Computed values

Within r2SCAN on r2SCAN+rVV10 geometries, an S atom (bonded to 3 O and C) of intact adsorbed MeSO3H on Ru(0001), with a quarter layer of O in hcp hollows (2×2) (coverage 0.99 per nm²) (remark: at best metastable, as a reacted form is lower) is found to have a net Bader charge of the sulfur atom in the ground state of 3.17 e, a S Bader charge (core-hole state, incl. hole charge) of 2.31 e and a Bader electron gain ΔN of the adsorbate in response to core ionization (overestimates the transferred charge) of 0.36.
Within r2SCAN+rVV10//rev-vdW-DF2, adsorbed SiH4 + adsorbed Br → adsorbed SiH3 + adsorbed HBr on Si-terminated tetragonal MoSi2(112) (remark: the same calculation in rev-vdW-DF2 missed its lab check) is found to have an activation energy Ea (reference: reactants adsorbed separately) of 1.40 eV.
platinum (111) substrate carrying an adsorbed layer of atomic phosphorus (1.29 nm² cell) was studied in r2SCAN+rVV10//rev-vdW-DF2 (remark: the surface itself rearranges; may be far too high, as forms that rebuild the surface were set aside), where its average formation energy per adsorbate at a coverage of 14.8 nm⁻², relative to gas-phase PH3 and H2 equals -0.92 eV.
Within HSE06 on r2SCAN geometries, an O atom (bonded to 3 In and 1 Ga; 3.12 Å from the defect) at an O vacancy (charge 0; the missing O was bonded to 1 In and 2 Ga; nearest metals Ga at 1.4 Å, Ga at 1.6 Å, In at 2.6 Å, In at 3.8 Å and In at 3.9 Å) in a-In-Ga-O (cation ratio In:Ga = 1:1) (remark: such values missed their lab check; a learned potential made the glass) is found to have a C_Q (e²qQ/h) of ¹⁷O of 4.88 MHz.
Within CCSD(T)//ωB97X-D3(BJ), the gas-phase dissociation Al(allyl)Me2 → AlMe2 + allyl (remark: not checked against measurements) is found to have an energy required to break the bond at T = 0 K of 2.96 eV.
Within CCSD(T)//ωB97X-D3(BJ), the gas-phase ion-pair formation e⁻ + Mo(C4H6) → Mo⁻ + 1,3-C4H6⁺ + e⁻ (ligand: butadiene) (remark: not checked against measurements; some of this molecule's thresholds have a large triples correction; a ground state's spin is unsure) is found to have a thermochemical reaction threshold ΔE(0 K) of 9.49 eV.
the reaction Zr(CH3NCH2)(N(CH3)2)* → Zr(N(CH3)2)* + CH3NCH2* on Si-terminated ZrSi2(021) (axes c < a < b) was studied in RPBE//rev-vdW-DF2 (remark: the saddle has no imaginary mode on a rigid slab), where its forward activation barrier from the adsorbed reactant equals 1.01 eV.
An O atom (bonded to 2 In, 1 Ga and 1 Zn; 3.76 Å from the defect) at interstitial H (charge +1; as a hydroxyl; nearest metals In at 2.6 Å, Zn at 2.7 Å, In at 2.7 Å, Ga at 2.7 Å and In at 2.8 Å) in a-In–Ga–Zn–O with cation ratio In:Ga:Zn = 3:1:1 was studied in r2SCAN (remark: such values missed their lab check; a learned potential made the glass), where its C_Q (e²qQ/h) of ¹⁷O equals 3.28 MHz and its η (EFG) equals 0.86.
Within r2SCAN (VASP), Zr on Al's site at the coherent twin boundary on (111) in Al [Fm-3m] is found to have a net atomic charge of Zr from Bader analysis, site nearest the fault plane of 0.8 e, a closest zirconium–aluminum contact at the position nearest the plane of the fault of 2.865 Å, an off-site shift Δr(Zr) at the site closest to the fault of 0.00 Å, a QTAIM charge of Zr at a site remote from the fault of 0.8 e, a shortest nearest-neighbour distance d(Zr–Al) at a site remote from the fault of 2.863 Å and an off-center displacement of Zr far from the fault of 0.00 Å.
An ordered monolayer of the silanetriol C10H7F17O3Si (O-H* + R-Si(OH)3 → O-Si(OH)2R* + H2O, R = 1H,1H,2H,2H-perfluorodecyl) on (0001)-oriented α-Al2O3 with a hydroxylated surface (15.3 bridging OH sites/nm²) (3.41 molecules per nm², 2 per cell) was studied in rev-vdW-DF2 (remark: not checked against measurements; the silanes aren't cross-linked), where its energy of reaction per attached molecule starting from the unfunctionalised substrate and the gas (negative if downhill) equals -0.96 eV and its area-normalized reaction energy with respect to the uncoated substrate and the vapor (negative values favorable) equals -3.3 eV/nm².
Within ωB97M-V//r2SCAN+rVV10, the reaction [C2H3O2]* + Ta(NMe2)5 → NMe2* + [C2H3O2]Ta(NMe2)4 (Ta(NMe2)5 = pentakis(dimethylamido)tantalum) at a full inhibitor layer of acetic acid (bound by AcOH + OH* → C2H3O2* + H2O; 3.4 per nm²), less one molecule per cell, on a-SiO2 (4.1 OH/nm²) (1.45 nm² cell) (remark: not checked against measurements; an unconfirmed saddle; one patch of a glass that a learned potential made; the slab has a lower form) is found to have a ΔE‡ relative to the separated reactants of 0.37 eV and an activation energy from the adsorbed state of 1.27 eV.
Within rev-vdW-DF2, As substituting for one Ni atom at a depth of 0.7 Å in Si-terminated NiSi2(111) (As relaxes off the site) is found to have a z(As) − z(top atoms of clean surface) of 1.44 Å, a shift of As from its lattice site of 2.16 Å, an As–Si NN distance of 2.50 Å, a net charge on arsenic (Bader partitioning) of -0.38 e and a largest shift in a host atom's position of 0.18 Å.